Calculated properties

SiO2(101) (α-cristobalite, 4.9 single silanols/nm²), band of the symmetric Si-O stretch of O bonded to two Si (mixed with the symmetric Si-C stretch of CH3 bonded to Si; rock of CH3 bonded to Si; one mode per cell) at the reacting site after the step O-H* + SiMe2(NMe2)2 → O-SiMe2(NMe2)* + HNMe2, 1.6 nm² supercell | rev-vdW-DF2 (remark: not checked against measurements; the product may have lower forms; less sure, as it couples to atoms that were held) | infrared band strength per cell for out-of-plane polarisation: 1.7 km/mol
V_O near the m-ZrO2(001)/a-SiO2 interface, 0.2 Å into the monoclinic ZrO2 from interface 1, total charge +1, reaction: H in the O vacancy → the vacancy + H on a nearby anion | HSE06 + transition-state theory with a kT/h prefactor (remark: one path at one site in one model; a route with other bond changes is lower; not checked against measurements) | lg(k_f/s⁻¹), ZPE-corrected, at 125 °C: -16.9 | lg(k_f/s⁻¹), ZPE-corrected, at 400 °C: -4.5 | log10 of the ZPE-corrected reverse rate constant in s⁻¹ at 125 °C: 6.7 | log10 of the ZPE-corrected reverse rate constant in s⁻¹ at 400 °C: 9.5
cubic boron arsenide in F-43m, B-site Si (SiB), charge +1, atom: B with 4 As at 2.06 to 2.07 Å, 3.4 Å from the defect | PBEsol ΔSCF on r2SCAN geometries (remark: such values missed their lab check, which had only other elements) | B 1s XPS chemical shift relative to the defect-free host: 0.44 eV
clean molybdenum (110) surface, reaction [C4H9S]* + Mo(cht)(CO)3 → [C4H9S]Mo(cht)(CO)2* + CO (Mo(cht)(CO)3 = tricarbonyl(cycloheptatriene)molybdenum) at a full inhibitor layer of butanethiol (bound by BuSH → C4H9S* + ½ H2; 5.9 per nm²), 1.54 nm² surface unit cell | rev-vdW-DF2//r2SCAN+rVV10 (remark: not checked against measurements; the separated products may be too high) | overall reaction energy, separated reactants to separated products: 2.70 eV